otherwise clean Si0.75Ge0.25(001)-2×1, band of the bend of SiH bonded to three Si (mixed with the bend of SiH bonded to Ge and two Si; 2 modes per cell) at the reacting site before the step H* + H* → H2(g) (at the two atoms of one dimer (Si-H and Si-H)), simulation cell of 2.4 nm² / rev-vdW-DF2 (remark: not checked against measurements) / IR intensity per cell with the field normal to the surface 0.0 km/mol
the gas-phase dissociative ionization e⁻ + NbF5(NCMe) → NbF5 + MeCN⁺ + 2 e⁻, NCMe: acetonitrile / r²SCAN-D4//ωB97X-D3(BJ) (remark: not checked against measurements) / thermochemical threshold at 0 K 12.52 eV
Mo((CH3)3CN)2Cl2* → Mo(CH3C(CH2)(CH3)N)((CH3)3CN)Cl2* + H* on Mo(110) with 14.3 Zn nm⁻² preadsorbed, A = 1.75 nm² / RPBE//rev-vdW-DF2 (remark: the clean surface was searched harder than the layer) / change in transition-state energy from the clean surface, with both energies relative to the gas 4.25 eV
amorphous In-Ga oxide (In:Ga = 1:5), In atom (bonded to 6 O at 2.09 to 2.52 Å), defect-free, quenched sample 5 / r²SCAN with semicore states (remark: such values missed their lab check, which had only other elements; a learned potential made the glass) / quadrupole coupling constant C_Q of ¹¹⁵In 261 MHz
HF-induced Ti–N bond rupture in the oxidized titanium nitride surface model Ti(OH)3-NHTi(OH)3 under aqueous conditions, explicit solvation by 3 further H2O, 1 mol dm⁻³ etchant, mechanism in which the metal first coordinates the new ligand / ωB97M-V/SMD//B3LYP-D4 (remark: this method missed its lab check; no saddle was found, so a constrained structure stands in for it; includes the metal's uptake of water; the metal may hold too few waters; forms with a further bridge, which can be much lower, were left out) / electronic energy of TS2 (Ti-N bond cleavage) relative to the separated reactants -112.3 kJ mol⁻¹
rutile titanium dioxide in P4_2/mnm, no. 136, Co on the Ti site, charge -2, spin 3/2, about D2h symmetry, nucleus: O with 2 Ti at 1.86 to 1.87 Å and 1 Co at 2.08 Å, 2.08 Å from the atom with the most spin, mean of 4 alike / HSE06 / atomic p spin population ρ_p (PAW sphere) 0.025 electrons
the gas-phase dissociative electron attachment e⁻ + ZrCl3(OEt) → ZrCl3 + OEt⁻ / CCSD(T)//ωB97X-D3(BJ) (remark: not checked against measurements) / thermochemical threshold at 0 K 3.49 eV
the aqueous reaction SiF3(CH2CH3) + H2O → CH3(CH3) + SiF3(OH), undissociated molecules at 1 mol/L in pure water, no explicit solvent / PBE0-D3(BJ)/SMD//B3LYP-D4 (remark: checked against only a few measurements) / Gibbs free energy of reaction at 25 °C -84.6 kJ mol⁻¹
beryllium- and hafnium-codoped wurtzite AlN, with 25% and 25% of cation sites occupied, respectively, stress-free, Al24Be12Hf12N48 SQS supercell, one configuration / HSE06 on r²SCAN+rVV10 geometries (remark: this method missed its lab check) / calculated band-gap energy (counting any defect levels) 3.48 eV
transition state of the gas-phase ligand exchange NbH3Cp2 + AlCl3 → NbH2Cp2Cl + AlHCl2, on the singlet potential energy surface / ωB97X-D3(BJ) / Nb-H distance (breaking bond) 2.37 Å / breaking-bond Nb-H MBO 0.28 / Al-Cl distance (breaking bond) 2.16 Å / breaking-bond Al-Cl MBO 0.92 / length of the developing niobium–chlorine bond 3.23 Å / Mayer bond order (MBO) of the Nb–Cl bond being formed 0.25
Mn in place of Zn at the 180° domain wall on (21-30) in wurtzite ZnO, an IDB* with a kink every 2½ cells, whose step moves those kinks, charge 0, one defect per 89 Å² of wall / HSE06 on r²SCAN+rVV10 geometries (remark: not checked against measurements) / defect–domain-wall binding energy (positive = attractive) 0.007 eV / absolute difference in defect energy between the two domains 0.001 eV
indium gallium oxide (amorphous, 2 In per 1 Ga), O atom (bonded to 2 In and 1 Ga; to 2 In and 2 Ga without the defect; 3.24 Å from the defect) at an O vacancy (charge 0; the missing O was bonded to 1 In and 2 Ga; nearest metals In at 1.8 Å, Ga at 1.8 Å, Ga at 2.7 Å, Ga at 3.0 Å and In at 3.6 Å) / LAK on r²SCAN geometries (remark: such values missed their lab check; a learned potential made the glass; the structure isn't a minimum in HSE06; it may ionize in a larger cell) / ¹⁷O C_Q 3.61 MHz